Calculated properties

We ran HSE06 on CuMo<sub>8</sub> in I4/mmm and found that its computed band gap is 0.00 eV.

When Ag<sub>2</sub>CdSiS<sub>2</sub>Se<sub>2</sub> in C2 is calculated with r2SCANh, the computed band gap is 1.70 eV.

When CoNi<sub>5</sub>Cu<sub>4</sub> in P4/mmm (uniaxial strain ε = -1.6% along [100]) is calculated with r²SCAN, the computed band gap is 0.00 eV.

When TaRu<sub>2</sub>P<sub>2</sub> in P-3m1 is calculated with HSE06, the computed band gap is 0.00 eV.

When Ba<sub>2</sub>UCrO<sub>6</sub> in P4/mmm (P4/mmm ordering, 33% unlike pairs) is calculated with PBEsol, the largest local magnetic moment (spin contribution) is 2.716 μB and the configurational energy (Fm-3m ordering taken as zero) is 83.85 meV atom⁻¹.

When Se (grey (trigonal), P3121) at ambient pressure is measured, the band gap is 1.8 eV. When selenium (Se) in R-3m (under an applied pressure of 1.5 GPa) is calculated with r2SCAN+D3(BJ), the computed band gap is 0.00 eV.

When Ge<sub>3</sub>SiC<sub>2</sub> in Cm (under an applied pressure of 2.5 GPa) is calculated with PET-OMat-S (machine-learned potential), the volume is 14.8 Å3/atom.

When LaLuSc<sub>2</sub>Se<sub>6</sub> in P3m1 (uniaxial strain ε = -1.5% along [1-100]) is calculated with rev-vdW-DF2, the computed band gap is 0.86 eV.